Computed values

MgZn4S5 (magnesium zinc sulfide) (I-4, No. 82); r2SCAN; crystallographic density Dx: 3.673 g/cm³; mean nearest-neighbour (NN) spacing: 2.346 angstrom; a: 8.605 angstrom; lattice parameter c: 5.448 angstrom; average distance from the S site to its 4 nearest neighbors: 2.358 angstrom